Computed values

According to r²SCAN, a Ga atom (bonded to 4 O; 3.24 Å from the defect) at an O vacancy (charge +2; the missing O was bonded to 1 In and 2 Zn; nearest metals In at 2.3 Å, Zn at 2.5 Å, Zn at 2.8 Å, Ga at 3.2 Å and Ga at 3.4 Å) in low-density amorphous InGaZnO₄ (4.75 g/cm³) (remark: such values missed their lab check; a learned potential made the glass) has a quadrupole coupling C_Q of ⁷¹Ga of 22.9 MHz and a field-gradient asymmetry η of 0.35.